Computed values

Q: What does r²SCAN with HSE06 band edges give for silicon substituting for oxygen (Si_O) in cuprite cuprous oxide (remark: spin-orbit coupling matters here, and is left out)?
A: The transition level ε(0/1+) measured from the VBM is 0.63 eV and the transition level ε(0/1+) measured down from the CBM is 1.41 eV.

Task: estimate the r2SCAN result for the arsenic–fluorine complex (As_Si–F_C) in 4H-silicon carbide (space group #186) (most stable geometry for each charge state) (remark: not checked against measurements).
Answer: transition level ε(1+/2+) measured from the VBM 1.52 eV, pressure coefficient of the (+2/+1) transition level relative to the valence band maximum 9 meV/GPa and pressure dependence of the (+2/+1) level depth below EC, d(EC − ET)/dP -6 meV/GPa